Computed values

Calculations on the etch step SF4(g) → F (on 3 La) + SF3 (on 2 La and 1 O), with the surface's La-O formed (SF4 breaking its S-F bond) on hexagonal La2O3(0001) with no adsorbates (1.20 nm² cell) with RPBE//r²SCAN+rVV10 (remark: not checked against measurements) yield a product energy minus the sum of the isolated reactant energies of -0.83 eV.
With r²SCAN with semicore states, we obtain for an O atom (bonded to 2 Ga and 1 Zn at 1.85 to 1.98 Å) in amorphous GaZnO_x (Ga/Zn = 2/1) (defect-free, quenched sample 8) (remark: such values missed their lab check; a learned potential made the glass) a ¹⁷O quadrupole coupling constant (C_Q) of 4.18 MHz.
Calculations on nitrogen on the oxygen site with added hydrogen near the interface of a-Al2O3 on a-InGa3Zn2O8 (6.3 Å into the amorphous InGa3Zn2O8 from interface 1) with r²SCAN (remark: one site in one model; includes a wider rearrangement of the stack; an unsure charge correction; not checked against measurements) yield a H binding energy at fixed charge state q = +3 (free-atom reference, positive = bound) of 1.89 eV and a hydrogen binding energy (positive when bound, relative to the free atom) for E_F at the bottom of the conduction band of amorphous InGa3Zn2O8 of 3.12 eV.
Calculations on the gas-phase dissociative ionization e⁻ + Cu(acac)(PMe3) → Cu(acac)⁺ + PMe3 + 2 e⁻ (acac: acetylacetonato) with B2GP-PLYP-D3(BJ)//ωB97X-D3(BJ) (remark: not checked against measurements; the double hybrid and the other functionals disagree) yield a thermochemical threshold at 0 K of 10.36 eV.
Calculations on gaseous ReF3 (name: rhenium trifluoride) with G0W0@ωB97X-D3(BJ)//ωB97X-D3(BJ) (remark: not checked against measurements) yield an ionisation energy of occupied level 1, counted from the highest, degenerate levels grouped of 8.4 eV, an ionisation energy of occupied level 2, counted from the highest, degenerate levels grouped of 9.4 eV, an ionisation energy of occupied level 3, counted from the highest, degenerate levels grouped of 9.8 eV, an ionisation energy of occupied level 4, counted from the highest, degenerate levels grouped of 15.9 eV, an ionisation energy of occupied level 5, counted from the highest, degenerate levels grouped of 16.2 eV and an ionisation energy of occupied level 6, counted from the highest, degenerate levels grouped of 17.0 eV.
With ωB97M-V//ωB97X-D3(BJ), we obtain for the homogeneous gas reaction in which SiH2ClCH3 and SiH4 swap ligands to yield SiH3Cl and SiH3CH3 a κ_Eck at 100 °C for the highest-lying TS of 1.1, a κ_Eck at 200 °C for the highest-lying TS of 1.1, a κ_Eck at 300 °C for the highest-lying TS of 1 and a κ_Eck at 400 °C for the highest-lying TS of 1.
Calculations on the iron–chlorine complex (Fe_Ga–Cl_O) in beta-gallia (in its lowest form at each charge) with r²SCAN (remark: not checked against measurements) yield a relaxation volume ΔV_rel of the 0 charge state of 13.5 Å^3.
With transition-state theory on r²SCAN+rVV10, we obtain for an isolated Co adatom on Ta(110) whose top layer contains Au at a fraction of 1/4 (remark: not checked against measurements; the added element's arrangement is assumed; the prefactor is assumed, and may be tenfold off) a per-path rate constant for adatom exchange with a surface atom at 25 °C of 0.00067 s⁻¹, a per-path rate constant for adatom exchange with a surface atom at 100 °C of 0.98 s⁻¹, a per-path rate constant for adatom exchange with a surface atom at 250 °C of 4000 s⁻¹ and a per-path rate constant for adatom exchange with a surface atom at 400 °C of 400000 s⁻¹.